[PBE] H4AsF (P6_3mc, no. 186), O_F, sublattice concentration 1/6: cell spin magnetic moment = 1 μB
[PBE] MgCdSSe (P3m1, no. 156), V_Cd^{×}, 36 atoms per supercell (remark: doubtful: the moment doesn't fit the electron count, so bands are partly filled on this k-mesh): cell spin magnetic moment = 0.905 μB, maximum site-projected spin moment = 0.125 μB
[r²SCAN] NaScSe2O6 (Pnma, no. 62), Hf_Sc, sublattice concentration 1/4 (remark: doubtful: two programs disagree under PBEsol): cell spin magnetic moment = 1.001 μB, maximum site-projected spin moment = 0.262 μB
[PBEsol] GeSi9 (R3m, no. 160), V_Ge^{×}, 40 atoms per supercell (remark: doubtful): cell spin magnetic moment = 0.172 μB, maximum site-projected spin moment = 0.012 μB
[r²SCAN+rVV10] ZrSn2SSe5 (P3m1, no. 156), Al_Sn (site 2 of 2), sublattice concentration 1/8 (remark: doubtful): cell spin magnetic moment = 0.000 μB, maximum site-projected spin moment = 0.000 μB
[PBEsol] Cd5SeTe4 (R3m), Sb substituting for Te (site 1 of 4), 25% Sb (remark: doubtful): cell spin magnetic moment = 0.130 μB, maximum site-projected spin moment = 0.040 μB
[PBEsol] LaBN2 (P-1, no. 2), B_i^{×}, 24 atoms per supercell: cell spin magnetic moment = 0.999 μB, maximum site-projected spin moment = 0.070 μB
[PBE] Cd3MnS4 (I-42m, no. 121), In_Cd (site 2 of 2), sublattice concentration 1/12 (remark: doubtful: the moment doesn't fit the electron count, so bands are partly filled on this k-mesh): cell spin magnetic moment = 19.22 μB, maximum site-projected spin moment = 4.046 μB
[PBE] Li5CuCl6 (P3m1, no. 156), V_Cl^{×} (site 4 of 6), 36 atoms per supercell: cell spin magnetic moment = 1 μB, maximum site-projected spin moment = 0.104 μB
[rev-vdW-DF2] WMoTe4 (P-6m2, no. 187), Te_W^{×}, 24 atoms per supercell (remark: doubtful): cell spin magnetic moment = 0.222 μB, maximum site-projected spin moment = 0.094 μB
[PW91] K2MoO4 (potassium molybdate) (Fd-3m, no. 227), vanadium at the Mo position, 25% V substitution: cell spin magnetic moment = 1 μB, maximum site-projected spin moment = 0.159 μB
[PBE+D4] C (carbon), N_C in a sheet, sublattice concentration 1/32 (remark: doubtful: the moment doesn't fit the electron count, so bands are partly filled on this k-mesh): cell spin magnetic moment = 0.555 μB, maximum site-projected spin moment = 0.068 μB
[PBE0] K5Te3 (P-1, no. 2), Bi_Te (10-fold site), sublattice concentration 1/12 (remark: doubtful): cell spin magnetic moment = 3 μB, maximum site-projected spin moment = 0.706 μB
[PBE] zinc-blende SiGe (F-43m, no. 216), Ge_i^{×}, 54 atoms per supercell (remark: doubtful): cell spin magnetic moment = 0.157 μB, maximum site-projected spin moment = 0.015 μB
[PBE+U] dolomite-type BaB2TiO6, vanadium at the Ti position, sublattice concentration 1/4: cell spin magnetic moment = 1 μB, maximum site-projected spin moment = 0.973 μB
[PBEsol] rutile magnesium fluoride, Au_Mg, sublattice concentration 1/8: cell spin magnetic moment = 1 μB, maximum site-projected spin moment = 0.641 μB
[HSE06] vacancy-ordered double perovskite potassium hexabromoplatinate(IV), S_Br, sublattice concentration 1/24: cell spin magnetic moment = 1 μB, maximum site-projected spin moment = 0.505 μB
[PBE] Mg3ZnO4 (Pm-3m), N substituting for O (next to 6 Mg), 1 in 16 (remark: doubtful: the moment doesn't fit the electron count, so bands are partly filled on this k-mesh): cell spin magnetic moment = 0.889 μB, maximum site-projected spin moment = 0.175 μB
[PBE] CsRbLiInCl6 (F-43m, no. 216), Ge_In, sublattice concentration 1/4 (remark: doubtful): cell spin magnetic moment = 1 μB
[PBE] Y3TaO7 (Cmcm, no. 63), Zr_Y (8-fold site), 8.33% Zr substitution: cell spin magnetic moment = 0.999 μB, maximum site-projected spin moment = 0.436 μB
[PBEsol] cadmium chromium selenide spinel, V_Cr^{×}, 28 atoms per supercell: cell spin magnetic moment = 18 μB, maximum site-projected spin moment = 2.933 μB
[WC] K5Cl3Br2 (R-3m), Sr substituting for K (site 3 of 3), 6.67% Sr (remark: doubtful: the moment doesn't fit the electron count, so bands are partly filled on this k-mesh): cell spin magnetic moment = 0.556 μB, maximum site-projected spin moment = 0.054 μB
[r²SCAN] ZrGeO4 (zirconium germanate) (I-4m2, no. 119), Nb_Zr, sublattice concentration 1/5: cell spin magnetic moment = 0.987 μB, maximum site-projected spin moment = 0.714 μB
[PBEsol] KCuO (I4/mmm, no. 139), Cu_i^{×}, 36 atoms per supercell: cell spin magnetic moment = 1 μB, maximum site-projected spin moment = 0.113 μB